DFT results

When LaNi2Ga(10-10) surface (space group P6_3/mmc, No. 194) (10.8 Å thin film) is calculated with HSEsol, the work function is 3.47 eV. When PdIn2(100) surface (space group I4/mcm, No. 140) (6.5 Å thin film) is calculated with r2SCAN, the work function is 4.13 eV. When a (11-20) film of ScInAl (about 14 Å thick, with Mg for the outermost Al) is calculated with r2SCAN, the work function is 4.17 eV. We ran GAM on a (100) film of BaRh2GeP (about 8 Å thick, with Ru for the outermost Rh) and found that its work function is 3.85 eV.